DFT results

NiAs-type MgSe; DD-RSH-CAM with spin-orbit coupling; calculated DD-RSH-CAM minimum direct gap minus fundamental gap: 0.15 eV
AlVO4-type AlPO₄ (P1̄); DD-RSH-CAM; calculated DD-RSH-CAM minimum direct gap minus fundamental gap: 0.17 eV
NbO₂F (Cmcm); DD-RSH-CAM with spin-orbit coupling; calculated DD-RSH-CAM minimum direct gap minus fundamental gap: 0.00 eV
Bi2O3 (Fdd2); DD-RSH-CAM with spin-orbit coupling; calculated DD-RSH-CAM minimum direct gap minus fundamental gap: 0.25 eV
YAlB₂O₆ (R3̄); DD-RSH-CAM with spin-orbit coupling; calculated DD-RSH-CAM minimum direct gap minus fundamental gap: 0.13 eV
Tl2Hg3Te4 (C2/c); DD-RSH-CAM with spin-orbit coupling; calculated DD-RSH-CAM minimum direct gap minus fundamental gap: 0.00 eV
NaSbO₃ (Fd3̄m); DD-RSH-CAM with spin-orbit coupling; calculated DD-RSH-CAM minimum direct gap minus fundamental gap: 0.02 eV
AlGaTe₂ (Cmc2₁); DD-RSH-CAM with spin-orbit coupling; calculated DD-RSH-CAM minimum direct gap minus fundamental gap: 0.00 eV
Ti₃Zn₂O₈ (Cmce); DD-RSH-CAM with spin-orbit coupling; calculated DD-RSH-CAM minimum direct gap minus fundamental gap: 0.00 eV
K₂O (C2/m); DD-RSH-CAM; calculated DD-RSH-CAM minimum direct gap minus fundamental gap: 0.27 eV
MgGeO3 (C2/m); DD-RSH-CAM with spin-orbit coupling; calculated DD-RSH-CAM minimum direct gap minus fundamental gap: 0.04 eV
InAlB₂O₆ (R3̄); DD-RSH-CAM with spin-orbit coupling; calculated DD-RSH-CAM minimum direct gap minus fundamental gap: 0.06 eV
MgSiO₃ (Fmmm); DD-RSH-CAM; calculated DD-RSH-CAM minimum direct gap minus fundamental gap: 0.21 eV
NbO₅P (P4̄m2); DD-RSH-CAM with spin-orbit coupling; calculated DD-RSH-CAM minimum direct gap minus fundamental gap: 0.34 eV
BPS₄ (P4̄2c); DD-RSH-CAM; calculated DD-RSH-CAM minimum direct gap minus fundamental gap: 0.10 eV
GaNaTe₂ (I4/mcm); DD-RSH-CAM with spin-orbit coupling; calculated DD-RSH-CAM minimum direct gap minus fundamental gap: 0.25 eV
YRbO₂ (R3̄m); DD-RSH-CAM with spin-orbit coupling; calculated DD-RSH-CAM minimum direct gap minus fundamental gap: 0.18 eV
PbLi₄O₄ (Cmcm); DD-RSH-CAM with spin-orbit coupling; calculated DD-RSH-CAM minimum direct gap minus fundamental gap: 0.01 eV
SrCO₃ (Cmcm); DD-RSH-CAM with spin-orbit coupling; calculated DD-RSH-CAM minimum direct gap minus fundamental gap: 0.15 eV
LaMoN3 (C2/c); DD-RSH-CAM with spin-orbit coupling; calculated DD-RSH-CAM minimum direct gap minus fundamental gap: 0.05 eV
Ca2SiO4 (Fd-3m); DD-RSH-CAM; calculated DD-RSH-CAM minimum direct gap minus fundamental gap: 0.41 eV
MgZn2O3 (Immm); DD-RSH-CAM with spin-orbit coupling; calculated DD-RSH-CAM minimum direct gap minus fundamental gap: 0.74 eV
MgS (F-43m); DD-RSH-CAM; calculated DD-RSH-CAM minimum direct gap minus fundamental gap: 0.00 eV
Ga₂SrGeSiO₈ (P2₁/c); DD-RSH-CAM with spin-orbit coupling; calculated DD-RSH-CAM minimum direct gap minus fundamental gap: 0.00 eV
Al₂ZnSe₄ (C2/m); DD-RSH-CAM with spin-orbit coupling; calculated DD-RSH-CAM minimum direct gap minus fundamental gap: 0.37 eV
Rb₂GeF₆ (P4₂/mnm); DD-RSH-CAM with spin-orbit coupling; calculated DD-RSH-CAM minimum direct gap minus fundamental gap: 0.00 eV
Ga₂TeSe (R3m); DD-RSH-CAM with spin-orbit coupling; calculated DD-RSH-CAM minimum direct gap minus fundamental gap: 0.00 eV
3C-GaP; DD-RSH-CAM with spin-orbit coupling; calculated DD-RSH-CAM minimum direct gap minus fundamental gap: 0.58 eV
AlPS₄ (P4̄2c); DD-RSH-CAM; calculated DD-RSH-CAM minimum direct gap minus fundamental gap: 0.40 eV
AlScB₂O₆ (C2/c); DD-RSH-CAM; calculated DD-RSH-CAM minimum direct gap minus fundamental gap: 0.00 eV
ZrBaSe₂S (Pnma); DD-RSH-CAM with spin-orbit coupling; calculated DD-RSH-CAM minimum direct gap minus fundamental gap: 0.00 eV